Calculated properties

crystal & system & method & remark & result \\
\hline
p(2×2) asymmetric-dimer reconstruction of clean Si(100) & I atom (bonded to Si; one of 3 alike) of intact adsorbed SiI4, coverage 0.85 per nm² & HSE06 ΔSCF on r²SCAN+rVV10 geometries & its lab check passed, but had no case like this; at best metastable, as a reacted form is lower; less sure, as electrons probably drifted into a level that the hole pulls down & core-level I 3d5/2 binding energy (from the vacuum level of the adsorbate-free surface, calibrated to one measured line) 625.37 eV \\
bare Cu(111) & I atom (bonded to 3 Cu of the surface) of reacted HI (split into I (on Cu) and H (on Cu)), coverage 1.14 per nm² & r²SCAN ΔSCF on r²SCAN+rVV10 geometries & its lab check passed, but had no case like this; other products may be lower & core-level I 3d5/2 binding energy (from the Fermi level, calibrated to one measured line) 619.41 eV \\
bare (110) face of RuAl & I atom (bonded to 2 Ru and Al of the surface) of reacted TiI4 (split into I3Ti (on Al and Ru) and I (on Al and Ru)), coverage 1.00 per nm² & r²SCAN ΔSCF on r²SCAN+rVV10 geometries & its lab check passed, but had no case like this; other products may be lower & core-level I 3d5/2 binding energy (from the Fermi level, calibrated to one measured line) 619.62 eV \\
gaseous zirconium tetraiodide (ZrI4) & I atom (bonded to Zr; one of 4 alike), isolated molecule & r²SCAN ΔSCF on r²SCAN+rVV10 geometries & its lab check passed, but lacked some of these elements & core-level I 3d5/2 binding energy (from the vacuum level, calibrated to one measured line) 626.21 eV; core-level I 3d5/2 binding-energy shift (relative to I bonded to H in gaseous HI) -1.35 eV; initial-state part of the I 3d5/2 shift (relative to I bonded to H in gaseous HI) 0.00 eV; final-state (screening) part of the I 3d5/2 shift (relative to I bonded to H in gaseous HI) -1.35 eV \\
amorphous Al2O3 with 7.2 OH per nm² & I atom (no bond to the surface; accepting 3 H bonds from O) of reacted HI (split into I (with no bond to the surface) and H (on O)), coverage 0.90 per nm² & PBEsol ΔSCF on r²SCAN+rVV10 geometries & its lab check passed, but had no case like this; one small patch, and a learned potential made the glass; the surface is metastable, as it has a lower form; other products may be lower & core-level I 3d5/2 binding energy (from the vacuum level of the adsorbate-free surface, calibrated to one measured line) 624.07 eV \\
bare NiSi (010) substrate (Pnma axes, b < a, c) & I atom (bonded to Si, and to Si of the surface) of intact adsorbed SiH2I2, coverage 0.89 per nm² & PBEsol ΔSCF on r²SCAN+rVV10 geometries & its lab check passed, but had no case like this; the thin slab distorts; the surface is metastable, as it has a lower form; partly dissociated, with a bond stretched by over 18%; at best metastable, as a reacted form is lower & core-level I 3d5/2 binding energy (from the Fermi level, calibrated to one measured line) 619.88 eV \\
clean (111) surface of iridium & I atom (bonded to Hf, and to Ir of the surface; one of 3 alike) of intact adsorbed HfI4, coverage 0.98 per nm² & PBEsol ΔSCF on r²SCAN+rVV10 geometries & its lab check passed, but had no case like this; partly dissociated, with a bond stretched by over 18%; at best metastable, as a reacted form is lower & core-level I 3d5/2 binding energy (from the Fermi level, calibrated to one measured line) 619.61 eV \\
Ru(0001) with a quarter monolayer of atomic oxygen adsorbed at hcp hollows in a (2×2) arrangement & I atom (bonded to 3 Ru of the surface) of reacted SiH2I2 (split into HISi (on O and Ru), H (on Ru) and I (on Ru)), coverage 0.99 per nm² & r²SCAN ΔSCF on r²SCAN+rVV10 geometries & its lab check passed, but had no case like this; other products may be lower & core-level I 3d5/2 binding energy (from the Fermi level, calibrated to one measured line) 619.67 eV \\
clean (110) surface of molybdenum & I atom (bonded to 3 Mo of the surface; one of 2 alike) of reacted SiH2I2 (split into Si (on Mo), 2 × H (on Mo) and 2 × I (on Mo)), coverage 0.89 per nm² & PBEsol ΔSCF on r²SCAN+rVV10 geometries & its lab check passed, but had no case like this; other products may be lower & core-level I 3d5/2 binding energy (from the Fermi level, calibrated to one measured line) 620.23 eV \\
TaN(100) (cubic, clean, distorted) & I atom (in H2ISi; bonded to Si, and to Ta of the surface) of reacted SiH2I2 (split into H2ISi (on Ta) and I (on Ta)), coverage 0.65 per nm² & r²SCAN ΔSCF on r²SCAN+rVV10 geometries & its lab check passed, but had no case like this; the thin slab distorts; the surface is metastable, as it has a lower form; the slab is probably too thin, so it may be 0.4 eV off; other products may be lower & core-level I 3d5/2 binding energy (from the Fermi level, calibrated to one measured line) 620.38 eV \\
β-Si3N4 (0001) with surface densities of 6.0 nm⁻² for NH2 and 6.0 nm⁻² for NH & I atom (bonded to Si) of intact adsorbed SiH2I2, coverage 0.67 per nm² & HSE06 ΔSCF on r²SCAN+rVV10 geometries & its lab check passed, but had no case like this & core-level I 3d5/2 binding energy (from the vacuum level of the adsorbate-free surface, calibrated to one measured line) 623.92 eV \\
amorphous InGaZnO4 with 6.9 OH per nm² & I atom (bonded to Si; accepting 2 H bonds from O) of intact adsorbed SiH2I2, coverage 0.86 per nm² & r²SCAN ΔSCF on r²SCAN+rVV10 geometries & its lab check passed, but had no case like this; one small patch, and a learned potential made the glass; the surface is metastable, as it has a lower form; at best metastable, as a reacted form is lower & core-level I 3d5/2 binding energy (from the vacuum level of the adsorbate-free surface, calibrated to one measured line) 624.12 eV \\